Calculations on Sr2Ru2O7 [Fd-3m] with r²SCAN yield a states at the Fermi level of 0.22 per eV per atom.
With r²SCAN, we obtain for Pd$_8$CuIn$_2$ [C2/m, no. 12] a states at the Fermi level of 0.40 per eV per atom.
With r²SCAN, we obtain for TaVMo$_{14}$ [Cmmm, no. 65] a states at the Fermi level of 0.48 per eV per atom.
Calculations on Y2Au6In [P-3m1] with r²SCAN yield a states at the Fermi level of 0.40 per eV per atom.